Calculated properties

Ta-Ir compound TaIr₅ (Cmmm), (100) facet, 5.8-Å-thick slab | HSE06 | theoretical band gap: 0.00 eV